First-principles data

Formula	Space group	Theory	Remark	Mixing energy relative to Mn2V2O7 and Mn2P2O7 in the C2/m structure [meV/atom]
VMn2PO7	Cm	HSE03	doubtful: it includes the strain energy of another functional's geometry	-7.385